PbGe₃ [R3m, No. 160] (constrained to the SnGe₃ lattice) was studied in r2SCAN meta-GGA, where its density of states within about 0.2 eV of the Fermi level equals 0.093 states/eV per atom. ordered Ba₂Si₀.₅Ge₀.₅O₄ [Pmn2₁, No. 31] was studied in r2SCAN meta-GGA, where its highest zone-centre vibration of the computed cell equals 910.9 cm⁻¹. Within r2SCAN meta-GGA, LiGaTe2 [P3m1] is found to have a density of 5.094 g/cm³, a mean distance to the nearest neighbour of 2.778 Å, a lattice constant a of 4.090 Å, a lattice constant c of 7.466 Å and a mean distance from the Ga site to its 6 nearest neighbours of 2.851 Å. Hf₂Ta₃MoC₆ [P-3m1, No. 164] was studied in HSE06 hybrid DFT (remark: doubtful: it includes the strain energy of another functional's geometry), where its energy of formation equals -0.7 eV per atom. lithium niobate-type zinc metagermanate was studied in GGA-PBEsol (remark: without LO-TO splitting), where its top optical phonon equals 716 cm⁻¹. Within r2SCAN meta-GGA, Ca₂AuBi [Fm-3m, No. 225] (-1.5% (001) biaxial strain) is found to have an energy relative to the unstrained cell of 4.347 meV/atom and a mean in-plane stress, positive in tension of -1.740 GPa. Cs₃O₄F [I4/mmm, No. 139] (constrained to the Rb₃O₄F lattice) was studied in r2SCAN meta-GGA (remark: without LO-TO splitting), where its top optical phonon equals 1227 cm⁻¹. Within r2SCAN+rVV10, Rb₂CrF₅ [P4/mmm, No. 123] is found to have a net moment of 0.0 μB per atom. Within OFR2, Nb₄VZn [Amm2, No. 38] is found to have a density of states within about 0.4 eV of the Fermi level of 1.099 states/eV per atom. Within BEEF-vdW, Ba₂SiS₂Se₂ [P2₁/m, No. 11] is found to have an energy of formation of -1.7 eV per atom. Within r2SCAN+D3(BJ)-ATM, MgB₂Se₂S₂ [Cm, No. 8] (remark: doubtful: it includes the strain energy of another functional's geometry) is found to have an energy of mixing from MgB2S4 and MgB2Se4 in the I4/m structure of 6.927 meV/atom. LiSrRhF₆ [P312, No. 149] was studied in GGA-PBEsol, where its bulk modulus equals 60 GPa. YbNi₄Zn [F-43m, No. 216] was studied in MACE-MPA-0 (machine-learned potential), where its energy of formation equals -0.3 eV per atom. Sb₄O₇ [P-1, No. 2] (constrained to the Bi₄O₇ lattice) was studied in DD-r2SCANH, where its calculated band gap equals 4.1 eV. Sc₃CoNi₂ [P4/mmm, No. 123] was studied in HSE06 hybrid DFT (remark: doubtful), where its energy of formation equals -0.5 eV per atom. Hf₂TaS₃Te₃ [P3m1, No. 156] was studied in rVV10, where its elastic constant C33 equals 46.17 GPa, its elastic constant C44 equals 11.96 GPa and its Poisson's ratio (Hill average) equals 0.246.